Calculated properties

* substrate-free HfO$_2$ film 2 cation layers thick, cut parallel to the (001) plane of the tetragonal P42/nmc crystal, (a, b, c) = (3.6, 3.6, 5.2) Å for indexing, 2:1 F-for-O exchange on both faces, 2 O replaced per face per 25 Å² cell: HSE06 on r²SCAN+rVV10 geometries (remark: not checked against measurements; the film left that phase as it relaxed, and what it became depends on the search) surface excess energy per unit area, averaged over the top and bottom surfaces and referenced to the crystal and free HF and H$_2$O at 0 K -1.387 J/m2, relative energy (references: monoclinic P21/c bulk, free HF and free H$_2$O, 0 K) -945.6 meV per cation, magnitude of the vacuum-level step across the film 0.00 eV
* Si, In at a substitutional site paired with interstitial Si ($\mathrm{In_{Si}}$–$\mathrm{Si_{i}}$), charge 0, spin 1/2, about Cs symmetry, nucleus: Si with 5 Si at 2.33 to 2.56 Å, 2.56 Å from the atom with the most spin, mean of 2 alike: r²SCAN on HSE06 geometries (remark: probably depends on the cell's size; the isotropic part lacks core polarization) isotropic ²⁹Si hyperfine parameter A$_{iso}$ -33.2 MHz, b(²⁹Si) (A∥ = a + 2b) -1.13 MHz
* a-InGaZnO (In:Ga:Zn = 1:2:1), O atom (bonded to 3 In and 1 Ga at 1.88 to 2.22 Å), no defects, quench #4: LAK on r²SCAN geometries (remark: such values missed their lab check; a learned potential made the glass; the sign means little, as η is near 1) oxygen-17 quadrupolar coupling C_Q -2.08 MHz
* δ-Ni2Si(010) / 4 atomic planes of hcp Ru(0001) / δ-Ni2Si(010) junction, bottom/middle/top, surface cell ratio 2:11:2, ε$_{max}$ = 2.3%, in-plane rotation of close-packed rows between adjacent crystals 1° (lower interface), 1° (upper interface): DFT (PBEsol) (remark: the same calculation in r2SCAN missed its lab check; an idealized interface) W$_{ad}$ of the Ru/upper Ni$_2$Si interface 4.54 J/m2
* a-InGaZnO (In:Ga:Zn = 2:2:1), O atom (bonded to 1 In and 2 Ga; to 1 In, 2 Ga and 1 Zn without the defect; 2.64 Å from the defect) at interstitial H (charge -1; as H on metal; nearest metals Ga at 1.7 Å, Zn at 1.7 Å, In at 3.0 Å, Ga at 3.0 Å and In at 3.2 Å): DFT (r2SCAN) (remark: such values missed their lab check; a learned potential made the glass; usually not the lowest form at this charge; includes a lasting rearrangement of the glass) oxygen-17 quadrupolar coupling C_Q 4.89 MHz, EFG asymmetry parameter η 0.79
* isolated system of one neutral silver atom and one neutral lutetium atom, lowest electronic state found, relative to the separated-atom limit: scalar-relativistic MP2 (remark: not checked against measurements) pair potential V(r) at r = 0.45 Å 5221.4 eV, pair potential V(r) at r = 0.9 Å 379.0 eV, pair potential V(r) at r = 1 Å 229.7 eV, pair potential V(r) at r = 1.1 Å 142.8 eV, pair potential V(r) at r = 1.2 Å 90.18 eV, pair potential V(r) at r = 1.3 Å 57.61 eV
* surface site with coordination number 5 on α-AlF$_3$(01$\bar{1}$2), ligand transfer F* + TiCl4 → Cl* + TiFCl3, which hands Cl to a top Al atom (originally bonded to 5 F), lateral cell area of 1.92 nm²: r²SCAN+rVV10 (remark: the saddle may be that of another motion) ΔE$_{ZPE}$ for the barrier measured from the adsorbed state -0.01 eV, zero-point energy correction to the transition-state energy, relative to the separated reactants 0.02 eV
* monoclinic Hf$_{0.5}$Zr$_{0.5}$O$_2$, space group P21/c, doped with magnesium (3.12% of cation sites) and containing 1.56% compensating oxygen vacancies, Zr$_{16}$Hf$_{15}$MgO$_{63}$ SQS supercell, one configuration, matched to the polar phase's (111) plane at +1% biaxial strain, own lowest-energy orientation: r²SCAN+rVV10 effective coordination number of magnesium 5.7, average bond distance of Mg to its bonded neighbors 2.102 angstrom, effective coordination number of hafnium 6.6, average bond distance of Hf to its bonded neighbors 2.119 angstrom, effective coordination number of zirconium 6.6, average bond distance of Zr to its bonded neighbors 2.130 angstrom
* gaseous Ta(NtBu)(NEtMe)2, name: (tert-butylimido)bis(ethylmethylamido)tantalum: ωB97M-V//ωB97X-D3(BJ) Ta 5d contribution to the hole orbital after ionisation without geometry relaxation 64 %, Ta 6s contribution to the hole orbital after ionisation without geometry relaxation 30 %, √⟨r²⟩ of the orbital emptied upon vertical ionization 1.6 angstrom
* single molybdenum adatom on Co(0001) whose surface layer is a quarter Ge: transition-state theory on RPBE (remark: not checked against measurements; functionals disagree on its spin; the added element's arrangement is assumed) per-path rate constant for hopping in the lowest-barrier direction at 25 °C 39000 s⁻¹, per-path rate constant for hopping in the lowest-barrier direction at 100 °C 1.4e+06 s⁻¹, per-path rate constant for hopping in the lowest-barrier direction at 250 °C 8.5e+07 s⁻¹, per-path rate constant for hopping in the lowest-barrier direction at 400 °C 8.3e+08 s⁻¹
* cyclo-[CH$_2$CHCHCHCHCH] on Al-terminated Al$_3$Ti(110): r²SCAN+rVV10//rev-vdW-DF2 (remark: the same calculation in rev-vdW-DF2 missed its lab check) formation energy with CH$_4$(g) and H$_2$(g) as reference states 6.90 eV
* Tl-substituted In$_2$O$_3$ (Ia-3, 3.12% of In atoms replaced, dopant density 9.5×10²⁰ cm⁻³), periodically repeated neutral dopants, site with 6 O neighbors and point symmetry 2, r2SCAN lattice constants of the pristine host, no SOC: TASK on r²SCAN geometries (remark: not checked against measurements; another form is close in energy, and other methods may prefer it) doping-induced valence band edge shift (aligned at the host cores) 0.006 eV, Bloch character retained by the valence band edge 99 %, fraction of the valence band edge state on thallium 1.2 %, dopant-induced CB edge shift (host-core reference) -0.126 eV, Bloch character retained by the conduction band edge 97 %, atom-projected weight of Tl at the conduction band edge E$_C$ 7.1 %
* self-trapped holes (a peroxide at charge +2) in amorphous In-Ga-Zn oxide (In:Ga:Zn = 2:1:3), on atoms within a few Å of an O site at the top of the valence band, originally bonded to Zn at 1.93 Å, In at 2.04 Å, In at 2.07 Å: DD-PBE0 (remark: a learned potential made the glass; not checked against measurements, and a related check on crystals missed; a single hole may be bound too weakly; one site in one model) effective two-electron correlation energy (U_eff) -0.29 eV
* gas-phase dissociative ionization e⁻ + SiF2(NHMe) → SiF2⁺ + NHMe + 2 e⁻: PBE0-D3(BJ)//ωB97X-D3(BJ) (remark: not checked against measurements) thermochemical threshold at 0 K 12.97 eV
* amorphous In-Ga-Zn oxide (In:Ga:Zn = 10:1:1), O atom (bonded to 4 In; 3.66 Å from the defect) at interstitial H (charge -1; as a hydroxyl; nearest metals Ga at 2.4 Å, In at 2.4 Å, Zn at 2.6 Å, In at 2.8 Å and In at 3.1 Å): DFT (r2SCAN) (remark: such values missed their lab check; a learned potential made the glass; metals trap two of the electrons, and in HSE06 such forms are almost never as stable as charge +1; includes a lasting rearrangement of the glass) oxygen-17 quadrupolar coupling C_Q 2.75 MHz, EFG asymmetry parameter η 0.43
* O vacancy with added H near the amorphous SiO$_2$/amorphous InGaZnO$_4$ interface, at a depth of 6.3 Å in amorphous InGaZnO$_4$ from interface 2: DFT (r2SCAN) (remark: one site in one model; one charge is only metastable; the glass itself may hold the carrier; the passivant doesn't stay bonded at the defect; an unsure charge correction; the same calculation in HSE06 missed its lab check) defect level (+3/+1) above E$_V$ of a-InGaZnO$_4$ 1.87 eV
* O on an outer site of S in free-standing monolayer TiS3: hybrid DFT (HSE06) stable defect charge q (E$_F$ = midgap) 0.00 e, exclusively stable charge state 0.00 e
* NH$_2$* on N/Ti-terminated TiN(100), simulation cell of 1.07 nm² in the surface plane: rev-vdW-DF2 (remark: not checked against measurements) ΔE$_f$ per adsorbate at 0.9 nm^-2 vs. NH$_3$(g) and H$_2$(g), mean -0.32 eV, ΔE$_f$ per adsorbate at 3.7 nm^-2 vs. NH$_3$(g) and H$_2$(g), mean -0.38 eV, ΔE$_f$ per adsorbate at 5.6 nm^-2 vs. NH$_3$(g) and H$_2$(g), mean -0.38 eV, ΔE$_f$ per adsorbate at 7.5 nm^-2 vs. NH$_3$(g) and H$_2$(g), mean -0.37 eV, ΔE$_f$ per adsorbate at 9.3 nm^-2 vs. NH$_3$(g) and H$_2$(g), mean -0.34 eV, ΔE$_f$ per adsorbate at 11.2 nm^-2 vs. NH$_3$(g) and H$_2$(g), mean -0.30 eV
* one additional Cl atom incorporated in an amorphous Ti$_{35}$Si$_{22}$N$_{43}$ matrix, averaged over cells, 50% occupancy of the most stable site in equilibrium with ideal Cl$_2$ gas: DFT (r2SCAN) (remark: not checked against measurements; a most stable site has a host atom moved to another place, and a lower one may have been missed; the glass itself settled at a site, which makes this unsure; a learned potential made the glass) decimal logarithm of the gas-phase pressure in bar at 25 °C -43.3, decimal logarithm of the gas-phase pressure in bar at 100 °C -32.8, decimal logarithm of the gas-phase pressure in bar at 400 °C -14.3
* the gas-phase dissociation InMe(OtBu) → In(OtBu) + CH3: ωB97M-V//ωB97X-D3(BJ) (remark: not checked against measurements) bond cleavage energy at 0 K 0.68 eV
* isolated system of one neutral rubidium atom and one neutral lead atom, lowest of the calculated electronic states: scalar-relativistic r²SCAN highest occupied molecular orbital energy at a separation of 1.4 Å -2.96 eV, highest occupied molecular orbital energy at a separation of 1.5 Å -2.89 eV, highest occupied molecular orbital energy at a separation of 1.6 Å -2.83 eV, highest occupied molecular orbital energy at a separation of 1.8 Å -2.72 eV, highest occupied molecular orbital energy at a separation of 2 Å -2.63 eV, highest occupied molecular orbital energy at a separation of 2.2 Å -2.56 eV
* bimolecular gas-phase exchange Ta(CH$_3$)$_3$Cl$_2$ + BH$_3$ → TaH(CH$_3$)$_3$Cl + BH$_2$Cl: collision-limit rate theory on ωB97M-V//ωB97X-D3(BJ) (remark: not checked against measurements; no saddle was found, and the real rate may be far lower) log10 of an upper limit on the rate constant (cm³ molecule⁻¹ s⁻¹) at 100 °C in the high-pressure limit -19.5, log10 of an upper limit on the rate constant (cm³ molecule⁻¹ s⁻¹) at 200 °C in the high-pressure limit -16.9, log10 of an upper limit on the rate constant (cm³ molecule⁻¹ s⁻¹) at 300 °C in the high-pressure limit -15.3, log10 of an upper limit on the rate constant (cm³ molecule⁻¹ s⁻¹) at 400 °C in the high-pressure limit -14.1
* Ru, Mg at a substitutional site ($\mathrm{Mg_{Ru}}$): DFT (r2SCAN) (remark: the same calculation in PBEsol missed its lab check) defect relaxation volume 2.4 Å³, biaxial strain coefficient of the formation energy, (001) plane, tensile strain positive -27 meV/%, dE_f/dε (uniaxial stress ∥ [100], tensile ε > 0) -10 meV/%
* HF adsorption on fluorinated bixbyite In$_2$O$_3$(111), bridging F coverage 3.4 nm⁻², adsorbed without dissociation, 0.56/nm²: RPBE-D3//r²SCAN+rVV10 (remark: not checked against measurements; partly dissociated, with a bond stretched by over 18%; at best metastable, as a reacted form is lower in r2SCAN+rVV10; a bond of the surface opens) adsorption energy E$_{ads}$ (negative = exothermic) -0.73 eV